We ran PBE0-D3(BJ)/SMD//B3LYP-D4 on HF2⁻-mediated Si–O bond breaking with NH4⁺ participation in the SiO2 model compound Si(OH)3-OSiH3 in water (associative route in 1 M pre-associated etchant with 3 extra explicit solvent waters) (remark: this method missed its lab check; in ωB97M-V/SMD it lies below a neighboring minimum, so is no barrier from that side) and found that its Gibbs energy of the second transition state relative to the separated reactants (H transfer, 25 °C) is 35.3 kJ/mol.
We ran LC-ωPBE-D3(BJ)/SMD//B3LYP-D4 on the aqueous-phase hydrolysis of the In-P linkage by water in the In(OH)2(H2O)-PH2 cluster representing InP (microsolvated by 3 additional waters, hydrolysis in pure water) (remark: this method missed its lab check; no saddle was found, so a constrained structure stands in for it; includes the metal's uptake of water; the metal may hold too few waters) and found that its Gibbs energy of the second transition state relative to the separated reactants (In-P breaks, 25 °C) is 95.3 kJ/mol.
When the aqueous cleavage of the Si-O bond of Si(OH)2-O in the ring Si(OH)2O(SiH2O) (a cluster model of strained SiO2) by HF (3 further explicit waters, etchant at 1 mol/L, associative path) is calculated with PBE0-D3(BJ)/SMD//B3LYP-D4 (remark: this method missed its lab check; in ωB97M-V/SMD it lies below a neighboring minimum, so is no barrier from that side), the Gibbs energy of the second transition state relative to the separated reactants (Si-O breaks and H transfer, 25 °C) is -28.0 kJ/mol.
When the reaction of Si(NH2)2F-NHSiH3 (SiN cluster model) with liquid water to break the Si-N bond (1 further explicit water, in pure water, associative path) is calculated with LC-ωPBE-D3(BJ)/SMD//B3LYP-D4 (remark: this method missed its lab check; in ωB97M-V/SMD it lies below a neighboring minimum, so is no barrier from that side), the Gibbs energy of the second transition state relative to the separated reactants (H transfer, 25 °C) is 36.7 kJ/mol and the Gibbs energy of the third transition state relative to the separated reactants (H transfer, 25 °C) is 37.7 kJ/mol.
When the aqueous cleavage of the Si-Si bond of SiH(OH)-SiH2 in the ring SiH(OH)(SiH2)3 (a cluster model of amorphous silicon) by F⁻ (associative pathway, 3 additional explicit waters, etchant concentration 1 mol/L) is calculated with ωB97M-V/SMD//B3LYP-D4 (remark: this method missed its lab check; in ωB97M-V/SMD it lies below a neighboring minimum, so is no barrier from that side), the Gibbs energy of the second transition state relative to the separated reactants (Si-Si breaks, 25 °C) is 16.5 kJ/mol.
We ran r2SCAN-D4/SMD//B3LYP-D4 on the aqueous cleavage of the Si-O bond of SiF3-OSO2OH (a cluster model of SiO2 in sulfuric acid) by HF with H3O⁺ (3 further explicit waters, etchant at 1 mol/L, its parts already together, associative path) (remark: this method missed its lab check; in ωB97M-V/SMD it lies below a neighboring minimum, so is no barrier from that side) and found that its Gibbs energy of the second transition state relative to the separated reactants (Si-O breaks, 25 °C) is -25.7 kJ/mol.
We ran ωB97M-V/SMD//B3LYP-D4 on the aqueous cleavage of the Si-N bond of Si(CH3)2(NH2)-NHSiH3 (a cluster model of SiCN) by HF with H3O⁺ (3 further explicit waters, etchant at 1 mol/L, its parts already together, associative path) (remark: this method missed its lab check; in ωB97M-V/SMD it lies below a neighboring minimum, so is no barrier from that side) and found that its Gibbs energy of the second transition state relative to the separated reactants (H transfer, 25 °C) is -47.9 kJ/mol.
When OH⁻-induced splitting of Ga(OH)2(H2O)-PH2 (GaP model cluster) at its Ga–P bond under aqueous conditions (hydrolysis in 1 M etchant with 4 extra explicit solvent waters) is calculated with PBE0-D3(BJ)/SMD//B3LYP-D4 (remark: this method missed its lab check; in ωB97M-V/SMD it lies below a neighboring minimum, so is no barrier from that side; includes the metal's uptake of water; the metal may hold too few waters), the Gibbs energy of the second transition state relative to the separated reactants (H transfer, 25 °C) is 11.6 kJ/mol.
We ran r2SCAN-D4/SMD//B3LYP-D4 on the aqueous-phase hydrolysis of the Ge-Si linkage by water in the GeH2(SiH3)-SiH3 cluster representing SiGe (neat H₂O, direct path not via an adduct, 3 added explicit H₂O) (remark: this method missed its lab check; in ωB97M-V/SMD it lies below a neighboring minimum, so is no barrier from that side) and found that its Gibbs energy of the second transition state relative to the separated reactants (2 H transfers, 25 °C) is 170.3 kJ/mol.
When the aqueous etch step in which H2O, aided by the F⁻ ion, breaks the Si-O bond of the SiO2 model cluster SiF3-OSi(OH)3 (associative pathway, 3 additional explicit waters, etchant concentration 1 mol/L) is calculated with ωB97M-V/C-PCM//B3LYP-D4 (remark: this method missed its lab check; the vibrations don't confirm a saddle), the Gibbs energy of the second transition state relative to the separated reactants (Si-O breaks and H transfer, 25 °C) is 12.3 kJ/mol.
When OH⁻-induced splitting of GeH(SiH3)F-SiH3 (SiGe model cluster) at its Ge–Si bond under aqueous conditions (associative pathway, 3 additional explicit waters, etchant concentration 1 mol/L) is calculated with ωB97M-V/SMD//B3LYP-D4 (remark: this method missed its lab check; no saddle was found, so a constrained structure stands in for it), the Gibbs energy of the second transition state relative to the separated reactants (Ge-O forms and Ge-Si breaks, 25 °C) is 142.5 kJ/mol.
We ran r2SCAN-D4/SMD//B3LYP-D4 on HF-induced splitting of Si(CH3)2(NH2)-NHSiH3 (SiCN model cluster) at its Si–N bond under aqueous conditions (associative pathway, 3 additional explicit waters, etchant concentration 1 mol/L) (remark: this method missed its lab check; in ωB97M-V/SMD it lies below a neighboring minimum, so is no barrier from that side) and found that its Gibbs energy of the second transition state relative to the separated reactants (H transfer, 25 °C) is 10.7 kJ/mol.
We ran r2SCAN-D4/SMD//B3LYP-D4 on H3PO4-induced splitting of Si(OH)F2-OSiH3 (SiO2 model cluster) at its Si–O bond under aqueous conditions (associative pathway, 3 additional explicit waters, etchant concentration 1 mol/L) (remark: this method missed its lab check; in ωB97M-V/SMD it lies below a neighboring minimum, so is no barrier from that side) and found that its Gibbs energy of the second transition state relative to the separated reactants (H transfer, 25 °C) is 35.0 kJ/mol.
When the cleavage of the Si–Ge bond by aqueous F⁻ in the SiH(OH)2-GeH3 cluster model of SiGe (associative pathway, 3 additional explicit waters, etchant concentration 1 mol/L) is calculated with LC-ωPBE-D3(BJ)/SMD//B3LYP-D4 (remark: this method missed its lab check; in ωB97M-V/SMD it lies below a neighboring minimum, so is no barrier from that side), the Gibbs energy of the second transition state relative to the separated reactants (Si-Ge breaks, 25 °C) is 51.0 kJ/mol.
When the reaction in which H2O2 in water oxidizes the gallium–phosphorus bond of the GaP model cluster GaCl2(H2O)-PH2 (stepwise oxidative pathway, 1 M etchant, 3 added explicit waters) is calculated with LC-ωPBE-D3(BJ)/SMD//B3LYP-D4 (remark: this method missed its lab check; in ωB97M-V/SMD it lies below a neighboring minimum, so is no barrier from that side; includes the metal's uptake of water; the metal may hold too few waters), the Gibbs energy of the second transition state relative to the separated reactants (H transfer, 25 °C) is -335.7 kJ/mol.
When the aqueous cleavage of the Si-O bond of Si(OSiH3)(OH)2-OSiH3 (a cluster model of SiO2) by water (helped by acetic acid) (associative pathway, 3 additional explicit waters, etchant concentration 1 mol/L) is calculated with ωB97M-V/SMD//B3LYP-D4 (remark: this method missed its lab check; in ωB97M-V/SMD it lies below a neighboring minimum, so is no barrier from that side), the Gibbs energy of the second transition state relative to the separated reactants (H transfer, 25 °C) is 79.4 kJ/mol, the Gibbs energy of the third transition state relative to the separated reactants (H transfer, 25 °C) is 75.5 kJ/mol and the Gibbs energy of the fourth transition state relative to the separated reactants (Si-O breaks, 25 °C) is 74.5 kJ/mol.